DFT results

formula  symmetry  theory  gap slope with pressure [meV/GPa]  calculated gap slope with log volume [eV]  calculated least direct gap slope with log volume [eV]  hydrostatic bulk modulus [GPa]
Cs2K2B10O17  C2/c  r2SCAN meta-GGA  183  -4.97  -5.07  27.1